DFT results

- RuSi [P63/mmc]: PW91 (remark: doubtful: it includes the strain energy of another functional's geometry) structural energy difference relative to the P213 form 218.3 meV/atom
- CoSi [P63/mmc], started as NiAs type: SevenNet-l3i5 (machine-learned potential) structural energy difference relative to the P213 form 298.4 meV/atom